Calculated properties

Calculations on NiRuAl5 in R3m, No. 160 with AM05 yield a density of states within about 0.2 eV of the Fermi level of 0.464 states/eV per atom.

With GGA-PBEsol, we obtain for TaW2MoN4 in P3m1, No. 156 (+2.4% equibiaxial strain in (0001), other strain components zero) a density of states within about 0.2 eV of the Fermi level of 0.739 states/eV per atom, an energy relative to the unstrained cell of 20.76 meV/atom and a mean in-plane stress, positive in tension of 11.41 GPa.

With GGA-PBEsol, we obtain for Fe2Au3Ni3 in Pmmm, No. 47 a density of states within about 0.2 eV of the Fermi level of 1.248 states/eV per atom, a spin polarisation near the Fermi level of -74.61 % and a largest spin moment on one atom of 2.945 μB.

With AM05, we obtain for TiTa2Si6 in C222 a density of states within about 0.2 eV of the Fermi level of 0.234 states/eV per atom.

Calculations on InTaO2 in R-3m, No. 166 (10 GPa) with GGA-PBE yield a density of states within about 0.2 eV of the Fermi level of 0.315 states/eV per atom and a mean Fermi velocity of 6.977 10⁵ m/s.

Calculations on V3Pt in Pm-3n, No. 223 (cell parameters taken from Ti3Pt) with GGA-PBE yield a density of states within about 0.2 eV of the Fermi level of 1.615 states/eV per atom and a largest spin moment on one atom of 0.000 μB.

With TPSS, we obtain for fluorite-type ScH2 in Fm-3m, No. 225 a density of states within about 0.2 eV of the Fermi level of 0.230 states/eV per atom and a mean Fermi velocity of 5.755 10⁵ m/s.

With GGA-PBEsol, we obtain for PdAuIn4Sb4 in C222, No. 21 a density of states within about 0.2 eV of the Fermi level of 0.455 states/eV per atom.

Calculations on MnFeB8 in P2/m with GGA-PBE yield a density of states within about 0.2 eV of the Fermi level of 0.186 states/eV per atom, a spin polarisation near the Fermi level of -11.09 % and a largest spin moment on one atom of 0.532 μB.

Calculations on LaPdInO4 in I4mm, No. 107 with GGA-PBE (remark: doubtful) yield a density of states within about 0.2 eV of the Fermi level of 0.107 states/eV per atom.

Calculations on B2 TiCo in Pm-3m (-2.25% uniaxial strain along [111], other dimensions held) with SCAN yield a density of states within about 0.2 eV of the Fermi level of 0.572 states/eV per atom, a mean Fermi velocity of 4.460 10⁵ m/s, a spin polarisation near the Fermi level of 58.65 % and a largest spin moment on one atom of 1.314 μB.

Calculations on AgCu2Sn in F-43m, No. 216 (16 GPa) with PW91 yield a density of states within about 0.2 eV of the Fermi level of 0.203 states/eV per atom and a mean Fermi velocity of 12.95 10⁵ m/s.

With LDA, we obtain for TiNbMo2 in C2/m, No. 12 (applied [001]–[010] shear of +3%) a density of states within about 0.2 eV of the Fermi level of 1.055 states/eV per atom, a mean Fermi velocity of 4.791 10⁵ m/s, an energy relative to the unstrained cell of 3.555 meV/atom and a shear stress of 2.440 GPa.

With revPBE, we obtain for Sn5SSe2Te2 in Imm2, No. 44 (cell parameters taken from Ge5SSe2Te2) a density of states within about 0.2 eV of the Fermi level of 0.102 states/eV per atom.

Calculations on AgIn in C2/m with GGA-PBEsol yield a density of states within about 0.2 eV of the Fermi level of 0.318 states/eV per atom and a mean Fermi velocity of 12.13 10⁵ m/s.

Calculations on CoPdGe2 in P21, No. 4 with vdW-DF-cx yield a density of states within about 0.2 eV of the Fermi level of 0.507 states/eV per atom.

With r²SCAN, we obtain for ordered Ta0.5Nb0.5P in Pmm2, No. 25 a density of states within about 0.2 eV of the Fermi level of 0.095 states/eV per atom.

With GGA-PBEsol, we obtain for YAuOSe in R3m, No. 160 a density of states within about 0.2 eV of the Fermi level of 0.233 states/eV per atom and a mean Fermi velocity of 2.597 10⁵ m/s.

With LDA, we obtain for PtMoTe4 in P2/m, No. 10 a density of states within about 0.2 eV of the Fermi level of 0.679 states/eV per atom.

With PBEsol+SOC, we obtain for Mg3Cd in Pm-3m (+0.8% uniaxial strain along [001]) a density of states within about 0.2 eV of the Fermi level of 0.414 states/eV per atom and a mean Fermi velocity of 10.28 10⁵ m/s.

With AM05, we obtain for AgAlTe2 in Amm2, No. 38 a density of states within about 0.2 eV of the Fermi level of 0.238 states/eV per atom and a mean Fermi velocity of 9.096 10⁵ m/s.

With LDA (VWN), we obtain for NbMo3C2N2 in Pm a density of states within about 0.2 eV of the Fermi level of 0.258 states/eV per atom.

Calculations on LiZn in R-3m (at 6 GPa) with GGA-PBE yield a density of states within about 0.2 eV of the Fermi level of 0.308 states/eV per atom and a mean Fermi velocity of 9.962 10⁵ m/s.

With LDA, we obtain for L12 MnPt3 (6 GPa) a density of states within about 0.2 eV of the Fermi level of 0.900 states/eV per atom, a mean Fermi velocity of 3.800 10⁵ m/s, a spin polarisation near the Fermi level of 40.56 % and a largest spin moment on one atom of 3.399 μB. In the lab, MnPt3 (Cu3Au type, Pm-3m) at ambient pressure shows an ordered moment of 3.64 μB (for Mn, ordered state).